Calculations on LiAuBr4 in #14 with r²SCAN+rVV10 yield an electron affinity of the monolayer of 5.74 eV, a vertical distance between the top and bottom atoms of a layer of 3.34 angstrom, a layer-to-layer distance in the crystal of 6.01 angstrom and a nearest atom-pair distance across the interlayer gap of 3.54 angstrom.

Calculations on TlRhF6 in #12 with r²SCAN+rVV10 yield an electron affinity of the monolayer of 6.07 eV, a vertical distance between the top and bottom atoms of a layer of 2.57 angstrom, a layer-to-layer distance in the crystal of 3.96 angstrom and a nearest atom-pair distance across the interlayer gap of 2.72 angstrom.

With r²SCAN+rVV10, we obtain for BaSbSe2F in P-1 an electron affinity of the monolayer of 4.03 eV, a vertical distance between the top and bottom atoms of a layer of 10.58 angstrom, a layer-to-layer distance in the crystal of 13.72 angstrom and a nearest atom-pair distance across the interlayer gap of 3.67 angstrom.

Calculations on In2SeS2 in #164 with r²SCAN+rVV10 yield an electron affinity of the monolayer of 5.85 eV, a vertical distance between the top and bottom atoms of a layer of 6.18 angstrom, a single-layer strain on separation from the parent crystal of -0.2 %, a layer-to-layer distance in the crystal of 9.19 angstrom and a nearest atom-pair distance across the interlayer gap of 3.76 angstrom.

Calculations on CrAmO6 in C2 with r²SCAN+rVV10 yield an electron affinity of the monolayer of 6.62 eV, a net magnetic moment of the monolayer of 3 μB per formula unit, a vertical distance between the top and bottom atoms of a layer of 2.54 angstrom, a layer-to-layer distance in the crystal of 4.27 angstrom and a nearest atom-pair distance across the interlayer gap of 2.82 angstrom.

With r²SCAN+rVV10, we obtain for AuPSe in #29 an electron affinity of the monolayer of 4.12 eV, a vertical distance between the top and bottom atoms of a layer of 1.66 angstrom, a layer-to-layer distance in the crystal of 3.98 angstrom and a nearest atom-pair distance across the interlayer gap of 3.33 angstrom.

Calculations on NbO2I in #62 with r²SCAN+rVV10 yield an electron affinity of the monolayer of 4.78 eV, a vertical distance between the top and bottom atoms of a layer of 7.33 angstrom, a single-layer strain on separation from the parent crystal of 0.0 %, a layer-to-layer distance in the crystal of 10.48 angstrom and a nearest atom-pair distance across the interlayer gap of 4.16 angstrom.

Calculations on VTe4I in #2 with r²SCAN+rVV10 yield an electron affinity of the monolayer of 4.51 eV, a vertical distance between the top and bottom atoms of a layer of 4.36 angstrom, a layer-to-layer distance in the crystal of 6.84 angstrom and a nearest atom-pair distance across the interlayer gap of 3.74 angstrom.

Calculations on PdTeO3 in P21/m with r²SCAN+rVV10 yield an electron affinity of the monolayer of 3.46 eV, a vertical distance between the top and bottom atoms of a layer of 4.33 angstrom, a layer-to-layer distance in the crystal of 6.24 angstrom and a nearest atom-pair distance across the interlayer gap of 2.70 angstrom.

Calculations on TlPH2Se2 in #12 with r²SCAN+rVV10 yield an electron affinity of the monolayer of 3.36 eV, a vertical distance between the top and bottom atoms of a layer of 4.97 angstrom, a layer-to-layer distance in the crystal of 5.46 angstrom and a nearest atom-pair distance across the interlayer gap of 2.27 angstrom.

Calculations on SnS in Cmcm with r²SCAN+rVV10 yield an electron affinity of the monolayer of 3.04 eV, a vertical distance between the top and bottom atoms of a layer of 2.96 angstrom, a single-layer strain on separation from the parent crystal of -0.2 %, a layer-to-layer distance in the crystal of 5.78 angstrom and a nearest atom-pair distance across the interlayer gap of 3.54 angstrom.

With r²SCAN+rVV10, we obtain for GeNb2Te4 in #14 an electron affinity of the monolayer of 4.36 eV, a vertical distance between the top and bottom atoms of a layer of 3.78 angstrom, a layer-to-layer distance in the crystal of 7.18 angstrom and a nearest atom-pair distance across the interlayer gap of 3.86 angstrom.